r2SCAN meta-GGA run on ScBi2FeO6 (R3), -1% biaxial strain in the (0001) plane (remark: not the ground state) finished: largest spin moment on one atom = 3.851 μB
DFT-LDA run on PdAg2Cu3Sn2 (Pm), -2.4% uniaxial strain along [100], other dimensions held finished: density of states within about 0.2 eV of the Fermi level = 0.296 states/eV per atom, uniaxial stress, positive in tension = -4.778 GPa